DFT (PBE) gives HfZrN<sub>2</sub> (space group P4/mmm) (lattice fixed to that of HfTiN<sub>2</sub>) a lowest zone-centre optic mode frequency (negative when imaginary) of 190.2 cm-1. PBE+D3 gives AlB3N4 (space group Imm2) (at 4 GPa) a computed electronic band gap of 2.96 eV. PBE+U gives EuPr<sub>2</sub>Se<sub>4</sub> (space group I-42d) an average volume per atom of 26.7 Å³ per atom. rev-vdW-DF2 predicts that 1T-TiTe<sub>2</sub> has a lowest zone-centre optic mode frequency (negative when imaginary) of 98.94 cm-1. PBE+D3(BJ) gives Mo3ReS8 (space group Pmm2) (-3% uniaxial strain along [100]) an a-axis length of 3.038 angstrom, a unit-cell parameter b of 12.12 angstrom, a lattice constant c of 5.483 angstrom, a density ρ of 6.007 g/cm^3, a nearest-neighbor distance averaged over all atoms of 2.384 angstrom and a shortest Mo nearest-neighbour distance of 2.382 angstrom. GFN1-xTB (tight binding) gives a free-standing 2D crystal of WSSe (strained -1.6% along both in-plane axes) a total energy per atom referenced to zero strain of 6.560 meV atom⁻¹ and an average in-plane stress σ<sub>2D</sub> (+ tensile, − compressive) of -2.231 N/m. DFT (PBEsol) predicts that FePt<sub>2</sub>Mn (space group Pmmm) (-3% strain along [010], no Poisson relaxation) (remark: doubtful) has a total energy per atom referenced to zero strain of 13.50 meV atom⁻¹. WC predicts that InSn (space group P6<sub>3</sub>/mmc) has a density of states within about 0.2 eV of the Fermi energy of 0.527 states/eV per atom. DFT (PBEsol) predicts that Ru<sub>2</sub>CSi (space group P2<sub>1</sub>) has an average distance from the C site to its 13 nearest neighbors of 2.659 angstrom. r2SCAN meta-GGA gives Cd<sub>2</sub>STe (space group R-3m) (remark: doubtful: it includes the strain energy of another functional's geometry) a formation enthalpy of -0.49 eV per atom. DFT (PBEsol) predicts that SrMnCoAs<sub>2</sub> (space group I-4m2) (biaxially strained by +0.8% in the (001) plane) has an average volume per atom of 17.6 Å³ per atom. DFT (PBE) gives a sheet of ZrSnS4 a conduction band minimum below the vacuum level of 6.28 eV. optB88-vdW predicts that WMoTe<sub>4</sub> (space group P-6m2) has a formation enthalpy of -0.12 eV per atom. DFT (PBEsol) gives TaSiCSn (space group Pmm2) (under 2.5 GPa pressure) a computed electronic band gap of 0.00 eV. DFT (PBEsol) gives Sn<sub>2</sub>PbSi (space group R3m) (ε_[0001] = -1%, uniaxial) an average volume per atom of 32.1 Å³ per atom. DFT (PBEsol) gives CoNi<sub>4</sub>Si<sub>10</sub> (space group Immm) (biaxially strained by +1.2% in the (001) plane) an average volume per atom of 13.0 Å³ per atom.